| Formula | System | Theory | Remark | Result |
|---|---|---|---|---|
| an interstitial H2 molecule in amorphous In-Ga oxide (In:Ga = 1:5) | mean over sites beside voids, Fermi level at the conduction band minimum, against H2 gas | r²SCAN | a learned potential made the glass; not checked against measurements | E_form (molecular H2, charge 0) 0.16 eV |
| atomic F adsorbed on bare anatase TiO2(001) | coverage 0.78 per nm² | HSE06-D3//r2SCAN+rVV10 | not checked against measurements; the real surface's reconstruction is left out; a bond of the surface opens | adsorption energy, negative when adsorption is favourable -3.02 eV; adsorption energy referenced to half a gas-phase F2 molecule -2.25 eV |
| clean Ru(0001) | reaction [C2H5S]* + HfCl4 → Cl* + [C2H5S]HfCl3 at a full inhibitor layer of diethyl sulfide (bound by Et2S → C2H5S* + C2H5*; 2.5 per nm²), 1.57 nm² supercell, gas pressure 10 Pa | transition-state theory on r2SCAN+rVV10 | not checked against measurements; from a constrained structure, not a true saddle; the products lie above the transition state; the separated products may be too high; with estimated vibrations | log10(net TOF / s⁻¹) at 150 °C, without competing reactions -14.4; log10(net TOF / s⁻¹) at 250 °C, without competing reactions -8.0; log10(net TOF / s⁻¹) at 350 °C, without competing reactions -4.6 |
| β-Si3N4(0001) with 6.0 NH2 and 6.0 NH per nm² | C atom (in C4H11NSi; bonded to H, N and C) of the adsorbed product of the step N-SiH2(NEt2)* + H → N-SiH2(NEtCHMe)* + H2 (earlier: SiH2(NEt2)2 binds at N-H and loses NEt2 as HNEt2), coverage 0.67 per nm² | HSE06 ΔSCF on r2SCAN+rVV10 geometries | its lab check passed, but had no case like this; the product may have lower forms; about the mean of a spin-split line | EB(C 1s) (adsorbate-free surface E_vac = 0, calibrated to one experimental line) 289.17 eV |